Simulation summary

Calculations on tetragonal ScNbSn [P4/nmm, tetragonal] with r2SCAN meta-GGA yield a lattice constant a of 4.092 Å, a lattice constant c of 7.746 Å, a density of 6.569 g/cm³, a mean distance to the nearest neighbour of 2.924 Å and a mean distance from Sn to its 9 nearest neighbours of 2.945 Å.
With r2SCAN+SOC, we obtain for tetragonal ScZnAg2 [P4mm, tetragonal] a density of states within about 0.2 eV of the Fermi level of 0.589 states/eV per atom and a mean Fermi velocity of 4.313 10⁵ m/s.
With r2SCAN meta-GGA, we obtain for NiSi2 [Fm-3m] (+1% biaxial strain in the (001) plane) (remark: without LO-TO splitting) a top optical phonon of 348 cm-1.
Calculations on Ge3S3Se2Te [P3m1] with HSE06 hybrid DFT yield a calculated band gap of 0.00 eV.
With GGA-PBEsol, we obtain for Cd2Zn2S3Se [Pmm2] a transverse speed of sound in a polycrystal of 2.185 km/s and an elastic Debye temperature of 258.5 K.
Calculations on Mg2ZnSSe2 [Imm2] with DFT-LDA (remark: doubtful: it includes the strain energy of another functional's geometry) yield an energy of formation of -1.10 eV/atom.
With GGA-PBEsol, we obtain for YbCo2Ge2 [I4/mmm] (remark: doubtful: it relaxed to a cell whose proportions differ from the given one's by over 8%) a density of states within about 0.4 eV of the Fermi level of 2.462 states/eV per atom.
With DFT-LDA, we obtain for monoclinic Zn2HgSe2Te [Cm, monoclinic] (+1.5% shear strain between [100] and [010]) an energy relative to the unstrained cell of 0.353 meV/atom and a shear stress of 0.320 GPa.
With SevenNet-l3i5 (machine-learned potential), we obtain for rock-salt ScSe [Fm-3m] (-0.75% biaxial strain in the (110) plane) a lowest optical phonon at the zone centre (negative if imaginary) of 225.1 cm⁻¹.
With GGA-PBEsol, we obtain for orthorhombic ordered In0.25Al0.25Ga0.5P [Pmm2, orthorhombic] a static permittivity of 12.6.
Calculations on rhombohedral RbTlO [R3m, rhombohedral] with HSE06 hybrid DFT yield a lowest optical phonon at the zone centre (negative if imaginary) of 56.63 cm⁻¹.
Calculations on Nb2IrCo3 [R-3m] with HISS yield a density of states within about 0.2 eV of the Fermi level of 0.605 states/eV per atom.